rutile GeO2 (P42/mnm), interstitial Mn / HSE / shortest Mn–O bond length, q = +4 1.79 Å / shortest Mn–O bond length, q = +3 1.79 Å / shortest Mn–O bond length, q = +2 1.91 Å / shortest Mn–O bond length, q = +1 1.86 Å
HfZrO4 (HZO) (Cmmm, no. 65), manganese replacing zirconium / HSE / shortest Mn–O bond length, q = +3 1.82 Å / Mn off-site displacement, q = +3 0.09 Å / shortest Mn–O bond length, q = +2 1.90 Å / Mn off-site displacement, q = +2 0.01 Å / shortest Mn–O bond length, q = +1 1.85 Å / Mn off-site displacement, q = +1 0.14 Å